Simulation summary

HSE06+D3 predicts that monoclinic Ga₄In₂Te₅Se (Cm) (-1.5% equibiaxial strain in (010)) has a longest Se bond length in the first coordination shell of 2.657 Å and a strain perpendicular to the (010) plane of 0.644 %.
HSE06+D3 predicts that monoclinic SbSe₂ (C2/m) (+1% equibiaxial strain in (001)) (remark: doubtful: the result may have an error that comes from the set-up or the analysis) has a longest Se bond length in the first coordination shell of 2.881 Å.
r2SCAN+D3(BJ) gives monoclinic C₈H₂₀Cl₄Se₂Sn (P2₁/c) (P = 1 GPa) a longest Se bond length in the first coordination shell of 1.969 Å and a relative volume change of -6.630 %.
HSE06 hybrid DFT predicts that monoclinic ordered Cd₀.₂Zn₀.₈Se₀.₆Te₀.₄ (Cm) (-0.8% equibiaxial strain in (001)) has a longest Se bond length in the first coordination shell of 2.638 Å and a strain perpendicular to the (001) plane of 0.790 %.
HSE06 hybrid DFT predicts that AgZnGaSe3 (Cm) (+1.5% uniaxial strain along [010]) has a longest Se bond length in the first coordination shell of 2.665 Å and an average Poisson strain of -0.441 %.
r2SCAN+D3(BJ) predicts that monoclinic ReVSe₃Te (Pm) (-3% equibiaxial strain in (001)) has a longest Se bond length in the first coordination shell of 2.581 Å and a strain perpendicular to the (001) plane of 3.523 %.
HSE06 hybrid DFT predicts that monoclinic Cu₃TlSe₂ (C2/m) (-1.5% equibiaxial strain in (001)) has a longest Se bond length in the first coordination shell of 2.731 Å and a strain perpendicular to the (001) plane of 1.948 %.
r2SCAN+D3(BJ) gives α-Bi2SeO5 (Aem2) (+4.5% biaxial strain in the (010) plane) a longest Se bond length in the first coordination shell of 1.720 Å and a strain perpendicular to the (010) plane of -2.927 %.
r2SCAN+rVV10 gives monoclinic ordered GeSe₀.₇₅Te₀.₂₅ (Pm) (under uniaxial strain of +1.6% in the [010] direction) a longest Se bond length in the first coordination shell of 2.599 Å and an average Poisson strain of -0.795 %.
HSE06 hybrid DFT gives monoclinic Zn₄Cd₃SSe₆ (Cm) (under uniaxial strain of +0.75% in the [010] direction) a longest Se bond length in the first coordination shell of 2.654 Å and an average Poisson strain of -0.230 %.
r2SCAN+rVV10 predicts that monoclinic Pt₂NbSe₄Te₂ (Cm) (under uniaxial strain of -1% in the [010] direction) has a longest Se bond length in the first coordination shell of 2.660 Å and an average Poisson strain of 0.438 %.
r2SCAN+rVV10 predicts that monoclinic MnSn₂Se₃S₃ (Cm) (+1.5% equibiaxial strain in (001)) has a longest Se bond length in the first coordination shell of 2.677 Å.